First-principles data

| Formula | Symmetry | System | Theory | Remark | Magnetization M [μ_B/atom] |
|---|---|---|---|---|---|
| Al4AgCo2 | R-3m | ferromagnetic (11-20) planes stacked antiferromagnetically | DFT (PBEsol) | - | 0.00 |
| Mn2FeCoC4 | I-4 | -1.2% uniaxial strain along [001] | SOGGA | - | 0.13 |
| Co2GdGe2 | I4/mmm | +1.5% shear, axes [001] and [100] | DFT (r2SCAN) | doubtful | 0.00 |
| H6VO3F3 | R3m | under 6 GPa | r²SCANh | - | 0.15 |